{"formula": "MgLa2IrO6", "case": "(010) film, about 8 Å thick", "xc": "r²SCAN", "net spin moment [μ_B/atom]": 0.10}
{"formula": "Hf5ZrCo4(110) surface", "sg": "P4/mmm", "case": "8.9-Å-thick slab", "xc": "r²SCAN", "net spin moment [μ_B/atom]": 0.22}